Computed values

According to HSE06, Zr incorporated on the Hf sublattice adjacent to a H interstitial (Zr_Hf–Hᵢ) in monoclinic hafnium(IV) oxide (space group P2₁/c, no. 14) has an E_bind for Zr_Hf⁰ + Hᵢ⁺¹ ⇌ (Zr_Hf–Hᵢ)⁺¹ (positive if bound) of 0.00 eV and an E_bind for Zr_Hf⁰ + Hᵢ⁻¹ ⇌ (Zr_Hf–Hᵢ)⁻¹ (positive if bound) of 0.07 eV.
At the PBE0 level, Ca incorporated on the Ga sublattice adjacent to Mg incorporated on the Ga sublattice (Ca_Ga–Mg_Ga) in β-gallium sesquioxide (remark: the host may rearrange around Ca_Ga–Mg_Ga(+1)) shows an E_bind for Ca_Ga⁺¹ + Mg_Ga⁰ ⇌ (Ca_Ga–Mg_Ga)⁺¹ (positive if bound) of 0.40 eV.
According to PBE0, Sc on Zr's site next to Si on Zr's site in monoclinic ZrO2 (space group P21/c) has an E_bind for Sc_Zr⁻¹ + Si_Zr⁺¹ ⇌ (Sc_Zr–Si_Zr)⁰ (positive if bound) of 0.38 eV and an E_bind for Sc_Zr⁻¹ + Si_Zr⁰ ⇌ (Sc_Zr–Si_Zr)⁻¹ (positive if bound) of 0.26 eV.